Calculated properties

Formula & Space group & System & Method & Remark & Result \\
\hline
Ti3C2Si MAX phase & - & Ge(C), 1 of 16 replaced & DFT (r2SCAN) & - & lattice constant a 3.101 Å; lattice constant c 17.75 Å; mean distance from the doped site to its 6 nearest neighbours 2.333 Å; change in volume per atom 2.591 % \\
NiCu5 & P-3m1 & (11-20) surface, 3.8 Å film & PBEsol+DMFT & - & largest lasting moment of a d shell in the paramagnet 0.609 μB; largest instantaneous moment of a d shell 1.023 μB; mass enhancement of the quasiparticles 2.019 \\
WCrB2 & I41md & (110) surface, 5.3 Å film & hybrid DFT (HSE06) & doubtful: it includes the strain energy of another functional's geometry & surface energy 3.02 J/m² \\
La8As3P3N & R-3m, no. 166 & - & DFT (r2SCAN) & - & lattice constant a 8.507 Å; lattice constant c 21.02 Å \\
CeAl & Cmcm & - & HSE12 & - & calculated band gap 0.00 eV \\
Ta4SnC2As & P-6m2 & (11-20) surface, 8.1 Å film & rev-vdW-DF2 & - & work function 4.40 eV \\
Mg2SeI2 & - & neutral V(Se) in a sheet, 35 atoms per supercell & MS2 & - & calculated widest gap near the Fermi level 1.701 eV; calculated gap between filled and empty levels 1.701 eV \\
Ni8SnAs2 & P-1, no. 2 & (100)-oriented surface, slab thickness = 8.2 Å & hybrid DFT (HSE06) & - & density of states within about 0.2 eV of the Fermi level 0.425 states/eV per atom \\
TaAuAg & P4/nmm, no. 129 & (110)-oriented surface, slab thickness = 4.0 Å & r2SCAN+SOC & - & density of states within about 0.2 eV of the Fermi level 0.574 states/eV per atom \\
Ti2RuNiSb2 & I-42d, no. 122 & (110)-oriented surface, slab thickness = 8.5 Å & DFT (r2SCAN) & - & surface energy 1.70 J/m² \\
PtCu4 & I4/mmm & - & SevenNet-l3i5 (machine-learned potential) & doubtful: it relaxed to a cell whose proportions differ from the given one's by over 8% & bulk modulus 163 GPa \\
Zr4CuC2N & R-3m & neutral Zr vacancy (3-fold site), 32-atom cell & DFT (r2SCAN) & - & density of states within about 0.4 eV of the Fermi level 0.455 states/eV per atom \\